{"formula": "magnesium metasilicate", "sg": "P-1", "case": "(011)-oriented surface", "xc": "r2SCAN meta-GGA", "surface energy [J/m2]": 0.7}
{"formula": "NaCrAs", "sg": "P4/nmm", "case": "(001) surface", "xc": "r2SCAN+rVV10", "surface energy [J/m2]": 0.4}
{"formula": "Y-Pt-Al compound YPtAl", "sg": "Pnma", "case": "(100)-oriented surface", "xc": "r2SCAN meta-GGA", "work function [eV]": 2.8}
{"formula": "BeGeSb2", "sg": "I-42d", "xc": "the study of doping limits (r2SCAN+rVV10, against HSE06's band edges)", "n-type doping limit below the conduction-band bottom [eV]": 0.01, "p-type doping limit above the valence-band top [eV]": -0.41, "lower doping limit [eV]": -0.41}
{"formula": "Zn47Cr15Zr2N64", "sg": "Cm", "xc": "r2SCAN meta-GGA", "formation energy [eV/atom]": -0.3}
{"formula": "GdGe39SbTe8Se31", "sg": "P1", "xc": "r2SCAN meta-GGA", "volume [Å³/atom]": 26}
{"formula": "Ti4Ge2N3", "sg": "P63/mmc", "xc": "r2SCAN meta-GGA", "shear modulus [GPa]": 117, "Young's modulus [GPa]": 294}
{"formula": "beta-lithium orthovanadate", "xc": "DD-r2SCANH", "excess of the least direct gap over the band gap by DD-r2SCANH [eV]": 0.07}